ScTaO4 [P-4m2]
functional: DFT-PBEsol
hole mass (harmonic mean over directions): 1.201 m_e